AlSb [Cmcm, orthorhombic], ε = +3% along [010], all other strain components zero; PET-OMat-S (machine-learned potential); E_strain 3.994 meV atom⁻¹; uniaxial normal stress (compression negative) 1.705 GPa
Ag5CuIn2 [Pmm2]; MACE-MPA-0 (machine-learned potential); compression modulus 76 GPa
NbTa2P3 [P-3m1, trigonal]; PET-OMat-S (machine-learned potential) (remark: without LO-TO splitting); highest optical phonon frequency at Γ 359 1/cm
hexagonal MgCsCl3 [P6_3/mmc, hexagonal], (0001)-plane biaxial strain: +1%, cell clamped out of plane; DFT (PBE); electron effective mass m* 0.39 m₀
Mo2SSe3, nanosheet, biaxially strained in plane by +1.6%; DFT (PBEsol) (remark: doubtful); hole effective mass (harmonic mean over directions) 0.602 m₀
BaHfAsBi [R3m, rhombohedral]; DFT (PBE); ΔE_f -0.75 eV atom⁻¹
Mg2PCl [P3m1]; DFT-LDA; electron effective mass m* 0.24 m₀
Ge3STe2 [I4/mmm, tetragonal]; MACE-MPA-0 (machine-learned potential) (remark: without LO-TO splitting); highest optical phonon frequency at Γ 159 1/cm
ZrNF [F-43m, cubic]; DFT (PBEsol) (remark: without LO-TO splitting); highest optical phonon frequency at Γ 521 1/cm
ZnMgGe2O6 [R3, rhombohedral]; TASK; hole effective mass (harmonic mean over directions) 2.097 m₀
H2HfTeO6 [R-3, rhombohedral]; r2SCAN meta-GGA; softest optical mode frequency at q = 0 (negative if unstable) -1430 1/cm
Hf2ZrS6 [P-3m1]; r2SCAN+D3(BJ) (remark: without LO-TO splitting); highest optical phonon frequency at Γ 355 1/cm
NiCoSi4 [R-3m, rhombohedral], uniaxial strain ∥ [0001]: +3%; DFT (PBEsol); calculated bandgap 0.00 eV
Li2HSeCl [Imma, orthorhombic]; DFT (PBEsol); static k value 5.3
SnRh2Ir [I4/mmm, tetragonal], uniaxial strain ∥ [001]: +1.2%; MACE-MPA-0 (machine-learned potential); E_strain 1.270 meV atom⁻¹; uniaxial normal stress (compression negative) 2.235 GPa
GeSb2Se4, nanosheet; DFT (PBEsol); softest optical mode frequency at q = 0 (negative if unstable) 39.43 1/cm